Compound & Symmetry & Case & Theory & Remark & Binding energy of one added H atom [eV] & Volume that one added H atom takes up [Å³] & Change of the cell's net moment with one H atom added [μB] \\
\hline
rhombohedral iridium trioxide & #167 & Hᵢ & r²SCAN & - & 1.81 & 2.3 & 0.00 \\
orthorhombic UNiSi & #62 & Hᵢ & r²SCAN & - & -0.28 & 10.1 & 0.08 \\
orthorhombic scandium monoxide & #59 & Hᵢ & r²SCAN & - & 0.98 & 2.8 & 0.00 \\
FeB-type titanium monosilicide & - & Hᵢ & r²SCAN & - & -0.23 & 0.9 & 0.00 \\
sigma-phase Nb₂Al & - & Hᵢ & r²SCAN & - & 0.47 & 3.2 & 0.00 \\
CoPd2Pt2 & I4/mmm & interstitial H & r²SCAN & - & 0.07 & 4.2 & -0.69 \\
orthorhombic HoNiHg & #63 & Hᵢ & r²SCAN & 4f moments left out & 0.38 & 2.4 & 0.00 \\
orthorhombic Sc₆Ni₂Ge & #71 & Hᵢ & r²SCAN & - & 0.76 & 0.8 & 0.00 \\